First-principles data

At the r2SCAN level, the (332) surface of W4Mo5 in I4/mmm shows a specific surface energy of 3.4 J/m².
At the strained cells' levels (r2SCAN, without spin-orbit coupling) level, Mg(OH)F in Pnma shows a valence-band deformation potential of 1.7 eV.
According to r2SCAN, Ti$_5$Tc$_3$ in P4/mmm, no. 123 has an E$_f$ of -0.4 eV per atom.
According to r2SCAN, the (121) surface of Rb4TeO5 in I4 has a specific surface energy of 0.4 J/m².